Calculated properties

compound; symmetry; case; functional; remark; result
Ga-doped antipolar orthorhombic Pbca ZrO2 with 6.25% Ga on the cation sites and 1.56% charge-compensating O vacancies on the O sites; -; Zr30Ga2O63 SQS supercell, one configuration, matched to the polar phase's (001) plane at 0% biaxial strain, own lowest-energy orientation; r²SCAN+rVV10; not checked against measurements; "shortest pseudocubic lattice parameter 5.025 angstrom; intermediate pseudocubic lattice parameter 5.051 angstrom; maximum pseudocubic lattice parameter 5.261 angstrom"
Si(OH)F2–OSiH3 + H3O⁺(aq) (Si–O acid hydrolysis, SiO2 cluster model); -; no extra explicit H2O, [etchant] = 1 M, associative mechanism; LC-ωPBE-D3(BJ)/SMD//B3LYP-D4; "this method missed its lab check; with so few waters the separated reactants lie too high, so the etchant seems too reactive"; "Gibbs free energy of the reactant complex relative to the separated reactants at 25 °C 9.4 kJ mol⁻¹; activation free energy ΔG‡ from the isolated reactants to TS1 at 25 °C (H transfer with formation of the Si-O bond) 98.0 kJ mol⁻¹; G(adduct intermediate) − G(separated reactants) at 25 °C 59.3 kJ mol⁻¹; ΔG_TS2 (Si-O breaking + H transfer, T = 25 °C, relative to the free reactants) 94.2 kJ mol⁻¹; G(product complex) − G(separated reactants) at 25 °C 45.8 kJ mol⁻¹"
thermal ALD of HfSi on HfSi(210) with Si termination (lattice axes b < c < a), Hf(N(CH3)2)4 then SiCl4 then H2; -; doses: 10 Pa for 2 s then 100 Pa for 10 s then 100 Pa for 10 s, with 5 s purges; a mean-field microkinetic model on optB88-vdW//rev-vdW-DF2 (worse than guessing on published processes); "this model missed its lab check; growth from the precursor alone may be false; the model has no sink for the precursor's carbon, so any that stays limits growth; saturation is unsure, as dense layers rebuild the surface; no growth of HfSi, with solid C favoured; that may be false, as this functional puts deposition too far uphill"; "net growth per cycle (GPC) of Hf at 100 °C 0.00 atoms/nm²; net growth per cycle (GPC) of Si at 100 °C 0.00 atoms/nm²; net growth per cycle (GPC) of Hf at 200 °C 0.0060 atoms/nm²; net growth per cycle (GPC) of Si at 200 °C 0.010 atoms/nm²"
gas-phase dissociative electron attachment e⁻ + Si(SiMe3)Cl3 → Si(SiMe3)Cl2⁻ + Cl; -; -; CCSD(T)//ωB97X-D3(BJ); not checked against measurements; 0 K thermochemical threshold energy 2.40 eV
gaseous EtC≡CEt; -; name: 3-hexyne; G0W0@ωB97X-D3(BJ)//ωB97X-D3(BJ); -; "binding energy of occupied level 1 counted down from the HOMO, degenerate levels counted once 9.6 eV; binding energy of occupied level 2 counted down from the HOMO, degenerate levels counted once 13.0 eV; binding energy of occupied level 3 counted down from the HOMO, degenerate levels counted once 13.2 eV; binding energy of occupied level 4 counted down from the HOMO, degenerate levels counted once 13.8 eV; binding energy of occupied level 5 counted down from the HOMO, degenerate levels counted once 15.7 eV; binding energy of occupied level 6 counted down from the HOMO, degenerate levels counted once 15.7 eV"
3C-SiC; F-43m; Ni on Si's site, 3C polytype, charge -1, spin 3/2, about Td symmetry, nucleus: Si with 4 C at 1.88 to 1.89 Å, 6.16 Å from the atom with the most spin, mean of 12 alike; PBEsol on HSE06 geometries; the isotropic part lacks core polarization; "isotropic hyperfine interaction with the ²⁹Si nucleus -0.44 MHz; silicon-29 dipolar hyperfine coupling constant (A∥ − A_iso)/2 -0.24 MHz"
(0001)-oriented β-Si3N4 functionalized with OH (6.0 nm⁻²) and NH (6.0 nm⁻²); -; ordered monolayer of the aminosilane C15H36N2Si (O-H* + R-SiMe2(NMe2) → O-SiMe2R* + HNMe2, R = 11-aminoundecyl), packing density 2 molecules/nm², 1 per supercell; r²SCAN+rVV10 on rev-vdW-DF2 geometries; "this kind of calculation missed its lab check; such changes were mostly too negative"; work function change upon coating (vacuum level shift, no band bending) -0.60 eV
(101) surface of α-cristobalite SiO2 with 4.9 Q³ silanols/nm²; -; "band of the torsion of OH bonded to Si (mixed with the bend of MoH bonded to two N and O; the highest in wavenumber of 3 such; one mode per cell) at the reacting site after the step O-Mo(NMe2)3* → O-MoH(NMe2)2* + MeN=CH2 (earlier: Mo(NMe2)4 binds at O-H and loses NMe2 as HNMe2), cell area 1.6 nm²"; r²SCAN+rVV10; the product may have lower forms; proportion of the band due to the named motion 53 %
S diffusion along the coincidence interface of Ir(111) with N-terminated wurtzite AlN(000-1); -; near-coincidence 4:3 cell, rotated through 30°, AlN layer under 1% and 1% in-plane strain; RPBE; "the same calculation in r2SCAN missed its lab check; an idealized interface"; energy change on segregation from the lowest-energy site in bulk Ir (negative if energetically favourable) -2.16 eV
polar Pca2₁ phase of Hf0.5Zr0.5O2 with 6.25 cat.% Ba and 6.25 cat.% W; -; stress-free cell, one SQS of composition Hf14Zr14Ba2W2O64, uniform +P to -P reversal, polar ↔ spacer layers; r²SCAN+rVV10; -; "average displacement of the anions with respect to the cations 0.536 angstrom; Z* of an anion averaged over its travel -1.97 e"
a parallel bilayer of CdI2-type ZnBr2 on HfSe2 in AbC BcA stacking; -; sites lettered from the bottom, anions in capitals, strained to a common lattice; optB86b-vdW; not checked against measurements; "ΔV (top vacuum − bottom vacuum) 51.5 mV; frequency of the shearing vibration between rigid layers 11.4 1/cm; interlayer breathing mode frequency in the rigid-layer approximation 27.7 1/cm"
O2 adsorbed on the Ir(111) surface with 1.2 preadsorbed Cp ligands per nm²; -; surface cell area 1.61 nm²; rev-vdW-DF2; this method missed its lab check on clean surfaces; E_ads (negative if bound) -1.61 eV
beta-gallium oxide; C2/m; Cl-Li pair (Cl(O)–Li(Ga)), charge 0, spin 1/2, on the Ga site with 4 O at a mean 1.84 Å and the O site with 3 Ga at a mean 1.91 Å, about C1 symmetry, nucleus: O with 3 Ga at 1.86 to 2.02 Å, 2.45 Å from the atom with the most spin; r²SCAN on HSE06 geometries; -; "¹⁷O quadrupolar coupling constant C_Q 2.10 MHz; atomic spin population (Voronoi partitioning) 0.192 electrons"
anatase (titanium dioxide); -; Cu(i) migration, path: the lowest for long-range travel, charge +1; HSE; not checked against measurements; "lowest principal value of the migration dipole tensor, P_saddle − ⟨P_ground⟩ with the ground state averaged over its orientations (positive when it dilates the lattice) -3.7 eV; ΔP_2 (ΔP_1 ≤ ΔP_2 ≤ ΔP_3), principal values of the saddle-point elastic dipole minus the orientation-averaged ground-state dipole, positive = expansive 2.3 eV; ΔP_max, largest principal elastic dipole of the transition state after subtracting the orientation-averaged ground-state dipole (positive for dilatation of the crystal) 7.6 eV"
monoclinic HfO2; P21/c; Sc on Hf's site next to interstitial H, charge +1, spin 1/2, about C1 symmetry, nucleus: Sc with 7 O at 2.10 to 2.27 Å and 1 H at 2.27 Å, part of the defect, 2.27 Å from the atom with the most spin; PBEsol on HSE06 geometries; -; atomic spin population (Voronoi partitioning) -0.008 electrons
reaction Cu(cyclo[CCH2CH2CHCHCH2CH2CH])(hfac)* → Cu(hfac)* + cyclo[CCH2CH2CHCHCH2CH2CH]* on Al/Cu-terminated θ-CuAl2(101); -; hfac: hexafluoroacetylacetonate; rev-vdW-DF2; "the saddle has no imaginary mode on a rigid slab; the barrier may be too low, as DFT didn't follow the whole path"; "d(Cu–C) at the transition state for the bond being cleaved 2.32 angstrom; net charge on the adsorbate at the saddle point (Bader partitioning) -2.66 e; zero-point energy correction to the forward activation energy -0.02 eV"